Computed values

Q: What does GGA-PBEsol give for RuCoCu (P-3m1)?
A: The elastic constant C13 is 124.5 GPa, the elastic constant C33 is 405.8 GPa, the elastic constant C44 is 90.11 GPa, the largest atomic spin magnetic moment is 1.476 μB, the Poisson's ratio (Hill) is 0.307 and the polycrystalline P-wave velocity is 5.965 km/s.

Q: What does GGA-PBEsol give for CdZn4S2Te3 (R3m)?
A: The elastic constant C13 is 34.26 GPa, the elastic constant C33 is 102.7 GPa, the elastic constant C44 is 19.83 GPa, the Poisson's ratio (Hill) is 0.315, the polycrystalline P-wave velocity is 4.030 km/s and the polycrystalline transverse sound velocity is 2.093 km/s.

Q: What does GGA-PBEsol give for Zr2ZnIn (P4/mmm)?
A: The elastic constant C13 is 87.76 GPa, the elastic constant C33 is 148.8 GPa, the elastic constant C44 is 77.05 GPa, the Poisson's ratio (Hill) is 0.312, the polycrystalline P-wave velocity is 4.669 km/s and the polycrystalline transverse sound velocity is 2.440 km/s.

Q: What does GGA-PBEsol give for AgCu2Al (P4mm)?
A: The elastic constant C13 is 126.6 GPa, the elastic constant C33 is 148.6 GPa, the elastic constant C44 is 82.08 GPa and the Poisson's ratio (Hill) is 0.383.

Q: What does GGA-PBEsol give for MoCuAl2 (P4/mmm)?
A: The elastic constant C13 is 127.6 GPa, the elastic constant C33 is 235.4 GPa, the elastic constant C44 is 115.2 GPa, the largest atomic spin magnetic moment is 0.161 μB and the Poisson's ratio (Hill) is 0.287.

Q: What does LDA give for ScRhCu2 (I4/mmm)?
A: The elastic constant C13 is 131.8 GPa, the elastic constant C33 is 241.1 GPa, the elastic constant C44 is 100.2 GPa, the Poisson's ratio (Hill) is 0.315, the polycrystalline P-wave velocity is 5.616 km/s and the polycrystalline transverse sound velocity is 2.917 km/s.

Task: estimate the GGA-PBEsol result for MgSc2GeO6 (R3).
Answer: elastic constant C13 93.91 GPa, elastic constant C33 234.2 GPa, elastic constant C44 84.18 GPa and Poisson's ratio (Hill) 0.284

Q: What does r²SCAN give for FeCo2Pt5Ni2 (P4/mmm)?
A: The elastic constant C13 is 173.9 GPa, the elastic constant C33 is 316.2 GPa, the elastic constant C44 is 119.6 GPa, the largest atomic spin magnetic moment is 3.263 μB, the Poisson's ratio (Hill) is 0.309 and the polycrystalline P-wave velocity is 4.816 km/s.